r²SCAN+U gives rodolicoite (iron phosphate) a net magnetic moment μ of 0.00 μB/atom.
DFT (r2SCAN) predicts that tetragonal Mg2BaTe3 (P-4m2, No. 115) has a ρ_calc of 4.50 g/cm³, a formation energy with respect to competing phases of 71 meV per atom and a cohesive energy of 3.39 eV atom⁻¹.
DFT (r2SCAN) predicts that triclinic RuAg4O5 (P-1, No. 2) has a maximum on-site magnetic moment of 1.26 μ_B and an E(lowest non-FM order) − E(FM) of -91 meV per magnetic atom.
DFT (r2SCAN) predicts that the (100) surface of Lu2Ta3ReRu8OsSn5 (I-4m2) has a surface energy γ of 2.11 J/m^2.
DFT (r2SCAN) predicts that the (110) surface plane of delta-titanium hydride has an E_vac − E_F of 3.69 eV.
r²SCAN+rVV10 gives monoclinic InRuAs2 (P21/c, No. 14) (no spin) an average volume per atom of 19.0 Å3/atom.
r²SCAN+U gives MnO (P63/mmc) a ΔH_f of -1.91 eV atom⁻¹. As measured, MnO (manganosite, Fm-3m) has a formation enthalpy of -385.22 kJ/mol (298 K, calorimetry).
r²SCAN+U+rVV10 gives NiSc2SbO6 (P-1) a ΔH_f of -2.58 eV atom⁻¹.